formula; space group; system; functional; remark; result
Ru (ruthenium); P6_3/mmc; Sc substituting for Ru at the (10-11) coherent twin boundary; RPBE on r2SCAN geometries; "not checked against measurements; the reference site may not be converged"; "ΔE_seg (smaller-volume site in the fault plane, negative = segregation favored) 0.137 eV; E_seg at the most stable site near the fault, negative for binding -0.441 eV"
SiC (silicon carbide); F-43m; Sn substituting for Si at the (111) coherent twin boundary, rotation-type twin, total supercell charge 0; HSE06 on r2SCAN geometries; not checked against measurements; segregation energy at the site closest to the fault plane (negative = bound) -0.041 eV